{"formula": "amorphous InGaZnO4", "case": "O atom (bonded to 1 In, 1 Ga and 1 Zn; 3.23 Å from the defect) at an O vacancy holding one H (charge -1; as H on metal; the missing O was bonded to 2 In and 2 Zn; nearest metals In at 2.0 Å, Zn at 2.0 Å, In at 2.5 Å, Zn at 2.8 Å and Ga at 3.6 Å)", "xc": "r2SCAN", "remark": "not checked against measurements; a learned potential made the glass; it may ionize in a larger cell; metals trap two of the electrons, and in HSE06 such forms are almost never as stable as charge +1; without the cell's charged background, about 0.2 eV higher per unit of positive charge; with the core hole its sign may differ", "initial-state O 1s core-level shift (CLS) from the mean O binding energy in the defect-free film [eV]": -0.59, "initial-state O 1s core-level shift (CLS) from the same atom's binding energy in the pristine structure [eV]": -0.35}